With RPBE, we obtain for the Σ51 (117)[1-10] symmetric tilt grain boundary in CsCl-type NiAl (remark: not checked against measurements) a separation work of 3.18 J/m^2.
Calculations on the Cu/N/Cu sandwich with fcc (111) leads and an N coverage of 3 atoms/nm² (bottom-to-top order, close-packed directions parallel, both leads aligned) with r2SCAN meta-GGA (remark: this method missed its lab check; an idealized interface) yield a work of separation at the weakest cut of 2.88 J/m^2.
With r2SCAN meta-GGA, we obtain for the Σ43 (335)[1-10] symmetric tilt grain boundary in fcc Rh (remark: not checked against measurements; a lower structure may exist; may depend on the cell's size) a separation work of 3.88 J/m^2.
With r2SCAN meta-GGA, we obtain for the Σ53 (6-41)[11-2] symmetric tilt grain boundary in bcc Mo (remark: not checked against measurements) a separation work of 4.40 J/m^2.
With GGA-PBEsol, we obtain for the Σ21 (541)[-111] symmetric tilt grain boundary in bcc W (remark: not checked against measurements) a separation work of 5.11 J/m^2.
With r2SCAN meta-GGA, we obtain for the Σ53 (950)[001] symmetric tilt grain boundary in bcc Ta (remark: not checked against measurements; may depend on the cell's size) a separation work of 3.94 J/m^2.
Calculations on the Σ5 (110)//(7-10) asymmetric [001] tilt boundary in fcc Al with r2SCAN meta-GGA (remark: not checked against measurements) yield a separation work of 1.60 J/m^2.
Calculations on the Σ41 (443)[1-10] symmetric tilt grain boundary in fcc Ir with RPBE (remark: not checked against measurements; a lower structure may exist; the cut leaves faces that lie above the crystal's plain ones) yield a separation work of 3.94 J/m^2.
With RPBE, we obtain for the symmetric Σ19 [-111] tilt boundary on (532) planes in CsCl-type RuAl (remark: not checked against measurements; may depend on the cell's size) a separation work of 3.36 J/m^2.
Calculations on the (21-32)-twin boundary in WC-prototype TaN with r2SCAN meta-GGA (remark: not checked against measurements; the cut leaves faces that lie above the crystal's plain ones) yield a separation work of 3.92 J/m^2.
With r2SCAN meta-GGA, we obtain for the (11-21) twin boundary in WC-type MoP (remark: not checked against measurements) a separation work of 3.90 J/m^2.